isolated Mo adatom on a pseudomorphic Al monolayer on Ru(0001)
functional: RPBE
remark: the same calculation in r2SCAN+rVV10 missed its lab check on metal adatoms; functionals disagree on its spin; the added element's arrangement is assumed
energy change on adsorbing an isolated atom on the surface (negative if bound): -2.795 eV

a single Ir adatom on Cu(111) under 3% of biaxial compression
functional: RPBE
remark: the same calculation in r2SCAN+rVV10 missed its lab check on metal adatoms
energy change on adsorbing an isolated atom on the surface (negative if bound): -3.566 eV

one adsorbed Al atom on an W(110) substrate
functional: RPBE
remark: the same calculation in r2SCAN+rVV10 missed its lab check on metal adatoms
energy change on adsorbing an isolated atom on the surface (negative if bound): -3.656 eV